crystal & case & theory & remark & result \\
\hline
Mn substituting for Ru at the Σ3 (112)[1-10] symmetric tilt grain boundary in CsCl-type RuAl & solute coverage 4.59 atoms/nm² & PBEsol + Landauer transport & the same calculation in r2SCAN missed its lab check on pure metals' clean boundaries; the solute changed the boundary's structure; what a magnetic solute adds depends strongly on the functional; may not be converged & impurity-induced excess boundary resistance (resistance × area) 0.807 fΩ m²; resistance–area product (RA) 1.43 fΩ m²; average electron reflection coefficient 66.1 %; ballistic Landauer conductance per unit area 0.4630 ×10¹⁵ S/m² \\
interstitially O-doped (2 -3 5)/(-1 0 -1) asymmetric GB (104°) in the MnP-type phase of NiSi & site 111 of 156, sorted from most to least stable with an ML potential, 0.79 solute atoms nm⁻² & LAK + Landauer transport & the same calculation in r2SCAN missed its lab check on pure metals' clean boundaries; may depend on the cell's size; may not be converged & impurity-induced excess boundary resistance (resistance × area) 0.19 fΩ m²; resistance–area product (RA) 2.20 fΩ m²; mean probability of electron backscattering into the (2 -3 5) grain for incidence from that grain 55.1 %; mean probability of electron backscattering into the (-1 0 -1) grain for incidence from that grain 58.2 %; ballistic Landauer conductance per unit area 0.2579 ×10¹⁵ S/m² \\
Cu in fcc Ir (at the Σ3 (112)[1-10] STGB) & taking the place of iridium atoms, 1.38 solute atoms per square nanometre & r²SCAN + Landauer transport & this method missed its lab check on pure metals' clean boundaries; may not be converged & impurity-induced excess boundary resistance (resistance × area) 0.087 fΩ m²; resistance–area product (RA) 0.661 fΩ m²; average electron reflection coefficient 56.9 %; ballistic Landauer conductance per unit area 0.8600 ×10¹⁵ S/m² \\
Ru substituting for Co at the Σ11 (113)[1-10] symmetric tilt grain boundary in fluorite CoSi2 & 2.13 solute atoms per nm² & PBEsol + Landauer transport & the same calculation in r2SCAN missed its lab check on pure metals' clean boundaries; may not be converged & impurity-induced excess boundary resistance (resistance × area) -0.31 fΩ m²; resistance–area product (RA) 1.56 fΩ m²; average electron reflection coefficient 55.9 %; ballistic Landauer conductance per unit area 0.3573 ×10¹⁵ S/m² \\
H at the Σ11 (113)[1-10] symmetric tilt grain boundary in fcc Cu & interstitial, 3.14 solute atoms per nm² & PBEsol + Landauer transport & the same calculation in r2SCAN missed its lab check on pure metals' clean boundaries & impurity-induced excess boundary resistance (resistance × area) 0.0549 fΩ m²; resistance–area product (RA) 0.120 fΩ m²; average electron reflection coefficient 12.0 %; ballistic Landauer conductance per unit area 1.000 ×10¹⁵ S/m² \\
Al substituting for Si at the (011) twin boundary in C54 TiSi2 & 0.88 solute atoms per nm², with a the shortest axis and c the longest & r²SCAN + Landauer transport & this method missed its lab check on pure metals' clean boundaries; the solute hardly binds there; the solute's site lies off the boundary plane; may not be converged & impurity-induced excess boundary resistance (resistance × area) 0.015 fΩ m²; resistance–area product (RA) 0.842 fΩ m²; average electron reflection coefficient 34.0 %; ballistic Landauer conductance per unit area 0.4038 ×10¹⁵ S/m² \\
interstitial carbon at the asymmetric 48.9° Σ51 boundary (1 -4 0)/(-10 -2 7) in body-centred cubic molybdenum & site 3 of 123, sorted from most to least stable with an ML potential, 0.81 solute atoms nm⁻² & PBEsol + Landauer transport & the same calculation in r2SCAN missed its lab check on pure metals' clean boundaries & impurity-induced excess boundary resistance (resistance × area) 0.031 fΩ m²; resistance–area product (RA) 1.01 fΩ m²; mean probability of electron backscattering into the (1 -4 0) grain for incidence from that grain 57.0 %; mean probability of electron backscattering into the (-10 -2 7) grain for incidence from that grain 54.8 %; ballistic Landauer conductance per unit area 0.5522 ×10¹⁵ S/m² \\
Si at the Σ3(111)[1-10] coherent twin boundary in fcc Rh & taking the place of rhodium atoms, 3.2 solute atoms per square nanometre & LAK + Landauer transport & the same calculation in r2SCAN missed its lab check on pure metals' clean boundaries; may not be converged & impurity-induced excess boundary resistance (resistance × area) 0.237 fΩ m²; resistance–area product (RA) 0.304 fΩ m²; average electron reflection coefficient 40.5 %; ballistic Landauer conductance per unit area 1.330 ×10¹⁵ S/m² \\
Zn at the Σ7 (21-30)[0001] symmetric tilt grain boundary in hcp Ru & substituting for Ru, 1.64 solute atoms per nm² & r²SCAN + Landauer transport & this method missed its lab check on pure metals' clean boundaries; may not be converged & impurity-induced excess boundary resistance (resistance × area) 0.137 fΩ m²; resistance–area product (RA) 0.712 fΩ m²; average electron reflection coefficient 51.1 %; ballistic Landauer conductance per unit area 0.7172 ×10¹⁵ S/m² \\
S at the asymmetric 31° grain boundary (-5 -3 4)/(-3 2 1) in θ-CuAl2 & lowest-energy structure located, 3.63 solutes per nm² & PBEsol + Landauer transport & the same calculation in r2SCAN missed its lab check on pure metals' clean boundaries; the solute changed the boundary's structure; a lower structure may exist & impurity-induced excess boundary resistance (resistance × area) 0.483 fΩ m²; resistance–area product (RA) 1.41 fΩ m²; mean probability of electron backscattering into the (-5 -3 4) grain for incidence from that grain 58.7 %; mean probability of electron backscattering into the (-3 2 1) grain for incidence from that grain 57.4 %; ballistic Landauer conductance per unit area 0.4105 ×10¹⁵ S/m² \\
Ru substituting for Al at the Σ3 (112)[1-10] symmetric tilt grain boundary in CsCl-type NiAl & solute coverage 4.98 atoms/nm² & PBEsol + Landauer transport & the same calculation in r2SCAN missed its lab check on pure metals' clean boundaries; a lower, rearranged form isn't counted; the solute changed the boundary's structure; may not be converged & impurity-induced excess boundary resistance (resistance × area) 0.724 fΩ m²; resistance–area product (RA) 1.00 fΩ m²; average electron reflection coefficient 51.3 %; ballistic Landauer conductance per unit area 0.5110 ×10¹⁵ S/m² \\
Ru substituting for Al at the Σ5 (210)[001] symmetric tilt grain boundary in L12 Al3Sc & 0.89 solute atoms per nm² & PBEsol + Landauer transport & the same calculation in r2SCAN missed its lab check on pure metals' clean boundaries; may not be converged & impurity-induced excess boundary resistance (resistance × area) 0.63 fΩ m²; resistance–area product (RA) 2.11 fΩ m²; average electron reflection coefficient 54.9 %; ballistic Landauer conductance per unit area 0.2608 ×10¹⁵ S/m² \\